{"formula": "rutile tin dioxide", "sg": "P4_2/mnm, no. 136", "case": "Mo_Sn center, charge 0, spin 1, about C2h symmetry, nucleus: Sn with 6 O at 2.06 to 2.09 Å, 3.72 Å from the atom with the most spin, mean of 4 alike", "xc": "hybrid DFT (HSE06)", "remark": "the isotropic part lacks core polarization", "principal ¹¹⁹Sn hyperfine value (smallest in size) [MHz]": -98.4, "principal ¹¹⁹Sn hyperfine value (middle in size) [MHz]": -98.5, "principal ¹¹⁹Sn hyperfine value (largest in size) [MHz]": -109}